Simulation summary

transition-state theory on rev-vdW-DF2//r2SCAN+rVV10 (no better than guessing on published processes) gives the initial uptake of ZrCl4 with no inhibitor on bare TiN(100) surface versus an amorphous HfO2 surface with 6.7 OH per nm² (precursor pressure at the surface 10 Pa) (remark: this method missed its lab check on sticking probabilities; first steps on ideal surfaces, not a film's selectivity; one patch of a glass that a learned potential made; this approach missed its lab check on selectivity; uptake on HfO2 may be too high; uptake on TiN(100) may be too high) a decimal log of the ratio of uptake rates on TiN(100) and on HfO2 at 150 °C of 0.0, a decimal log of the ratio of uptake rates on TiN(100) and on HfO2 at 250 °C of 0.0 and a decimal log of the ratio of uptake rates on TiN(100) and on HfO2 at 350 °C of 0.0.